Calculated properties

Formula, System, Functional, Remark, Initial-state part of the Ta 4f7/2 shift (relative to Ta bonded to 5 Cl in gaseous TaCl5) [eV]
clean (010) surface of β-Ga₂O₃, "Ta atom (in Cl4Ta; bonded to 4 Cl, and to 2 O of the surface) of reacted TaCl5 (split into Cl4Ta (on Ga and O) and Cl (on Ga)), surface concentration Γ = 0.73 nm⁻²", r2SCAN ΔSCF on r2SCAN+rVV10 geometries, "not checked against measurements; the surface is metastable, as it has a lower form; other products may be lower; less sure for a transition metal in a compound", -0.28